When a Be atom occupying an In lattice site in c-indium sesquioxide (charge +1, spin 1, on the In site with 6 O at a mean 2.19 Å, about C1 symmetry, nucleus: In with 6 O at 2.14 to 2.32 Å, 2.24 Å from the atom with the most spin) is calculated with DD-PBE0 on HSE06 geometries (remark: a lower, rearranged state exists; the sign means little, as η is near 1), the quadrupolar coupling constant CQ of ¹¹⁵In is 179 MHz.